Calculated properties

Task: estimate the r2SCAN meta-GGA result for a substitutional indium impurity at the hafnium site (In_Hf) in m-hafnium oxide (total magnetization (μB): 1 for q = 0, 0 for q = -1) (remark: the same atoms are lower as another defect; depends on the cell's size; such values missed their lab check).
Answer: effective harmonic phonon energy of the q = 0 potential energy curve in the 0/-1 configuration coordinate diagram 24 meV, E(q = -1, R_eq of q = 0) − E(q = -1, R_eq of q = -1) 0.32 eV, S (q = -1, from the q = 0 geometry) 4.7, effective harmonic phonon energy of the q = -1 potential energy curve in the 0/-1 configuration coordinate diagram 30 meV and emission FWHM at 0 K for electron capture in charge state 0 0.37 eV

Q: What does r2SCAN meta-GGA give for a silicon vacancy defect (Vac_Si) in 3C-silicon carbide (total magnetization (μB): 1 for q = +1, 0 for q = 0) (remark: the same atoms are lower as another defect; may be a broken-symmetry spin state; the spin is unsure; one charge would lose its carrier to a band; depends on the cell's size; such values missed their lab check)?
A: The effective harmonic phonon energy of the q = +1 potential energy curve in the +1/0 configuration coordinate diagram is 53 meV, the E(q = 0, R_eq of q = +1) − E(q = 0, R_eq of q = 0) is 0.13 eV, the S (q = 0, from the q = +1 geometry) is 1.5, the effective harmonic phonon energy of the q = 0 potential energy curve in the +1/0 configuration coordinate diagram is 62 meV and the emission FWHM at 0 K for electron capture in charge state +1 is 0.27 eV.